HISS predicts that Fe3Si [Fm-3m] has a magnetic moment of 2.1 μB per atom. In the lab, Fe3Si (Fm-3m) shows a saturation moment per atom of 1.27 μB (D0_3, 6.5 K, bulk, prepared at 800 C).

DFT (r2SCAN) predicts that Cs2SeCl4Br2 [I4/mmm] (+3% biaxial strain in the (001) plane) has a strain normal to the (001) plane of -3.195 %.